ReGe<sub>5</sub>N<sub>6</sub>O<sub>3</sub> [#1], dopants close together; GGA-PBEsol (remark: doubtful); calculated widest gap near the Fermi level: 0.633 eV
Hf<sub>5</sub>Ru<sub>4</sub>In(110) slab [#123], thickness t = 9.0 Å; GGA-PBEsol; surface energy: 2.16 J/m2
PtPdZn4 [C2/m], (100) surface, 4.1 Å film; r2SCAN meta-GGA; surface energy: 1.11 J/m2
La4BiAsSe2 [P2/m]; MACE-MPA-0 (machine-learned potential); shear modulus (Hill average): 32.93 GPa; Young's modulus (Hill average): 83.38 GPa; Poisson's ratio (Hill average): 0.266
La5Ni5Cu2 [C2/m], Y substituting for La (11-fold site), 1 in 15; r2SCAN+SOC (remark: doubtful: it includes the strain energy of another functional's geometry); substitution energy: -0.20 eV
bixbyite In<sub>2</sub>O<sub>3</sub>, Ta<sub>In</sub> (site 1 of 2), 1 out of 16; r2SCAN meta-GGA; lattice constant a: 10.22 Å; mean distance from the doped site to its 6 nearest neighbours: 2.018 Å; change in volume per atom: 1.314 %
V<sub>3</sub>Mo<sub>3</sub>Si<sub>2</sub>(10-10) slab [#155], thickness t = 9.7 Å; r2SCAN+D3(BJ); work function: 4.15 eV
MnAsS4 [C2/m], sheet, 1 layer; PET-OMat-S (machine-learned potential) (remark: doubtful: it includes the strain energy of another functional's geometry); formation energy: -0.32 eV/atom
Mg<sub>5</sub>AgSn<sub>4</sub>(110) slab [#123], thickness t = 7.0 Å; r2SCAN meta-GGA; surface energy: 0.55 J/m2
MgPtIn, (100) film, ~14 Å thick; GGA-PBEsol; work function: 3.99 eV
Sr2IrN2 [I4/mmm], (001) surface, 18.6 Å film; PET-MAD-S 1.6 (machine-learned potential); surface energy: 0.69 J/m2
ordered Ba<sub>0.2</sub>Sr<sub>0.8</sub>O(010) slab [#12], thickness t = 3.7 Å; DFT-LDA; electron affinity: 0.42 eV